Calculated properties

zirconium trialuminide in I4/mmm, O interstitial defect next to a Zr vacancy (O_i–V_Zr), Strukturbericht D0_23; PBEsol + defect scattering theory (remark: not checked against measurements); orientationally averaged specific residual resistivity (dilute limit) 63.5 μΩ cm per at.%
platinum dialuminide in Fm-3m, O at a vacancy of Pt near Pt on Al's site; RPBE + defect scattering theory (remark: not checked against measurements); residual resistivity increase per at.% of defects, dilute limit 17.1 μΩ cm per at.%